According to PET-OMAD-S (machine-learned potential), ordered Al₀.₁₂₅Ga₀.₈₇₅B₂ [P6/mmm] (remark: doubtful: the cell and its end members may not have kept one structure) has an AlB₂–GaB₂ mixing energy (P6/mmm endmembers as reference) of 7.609 meV per atom.